DFT results

amorphous SiO2 with 1.4 free OH groups per square nanometre, ligand transfer O* + Hacac → O-H* + acac*, which hands acac to a top Si atom (originally bonded to 4 O), 1.45 nm² surface cell by r²SCAN+rVV10 (remark: one patch of a glass that a learned potential made; the site is in a strained three-membered ring; the surface is metastable, as it has a lower form) => r(O-Si) at the TS, bond formed 1.76 Å, r(H-O) at the TS, bond formed 1.06 Å, r(H-O) at the TS, bond broken 1.39 Å, lower bound on the barrier's imaginary frequency along the reaction coordinate at the transition state 91 cm⁻¹
clean Si(001)-2×1 with rebonded SB steps, reaction H2O(g) → OH* + H* (dissociative adsorption) at the two atoms of the upper terrace's last dimer (bare Si and bare Si), 4.73 nm² cell by r²SCAN+rVV10 (remark: the steps were kept buckled, though a level form with spins is lower in some methods) => transition-state interatomic distance of the O–Si bond made in the reaction 1.83 Å, transition-state interatomic distance of the H–Si bond made in the reaction 1.91 Å, d(O–H) at the TS (bond cleaved) 1.22 Å, lower bound on the size of the imaginary frequency along the reaction coordinate at the TS 1243 cm⁻¹
amorphous Si3N4 with 4.3 NH2 and 4.3 NH per nm², reaction Ru(chd)(CO)3 → RuC9H8O3(NH2)* (in which the surface's Si-N bond parts, with what it took from the surface in brackets; Ru(chd)(CO)3 = tricarbonyl(1,3-cyclohexadiene)ruthenium), 1.16 nm² cell by r²SCAN+rVV10 (remark: one patch of a glass that a learned potential made; the slab has a lower form) => d_TS(O–Si) of the bond formed in the reaction 2.27 Å, d_TS(C–N) of the bond formed in the reaction 1.54 Å, d_TS(Si–N) of the bond cleaved in the reaction 1.96 Å, lower bound for the imaginary normal-mode frequency of the first-order saddle point 176 cm⁻¹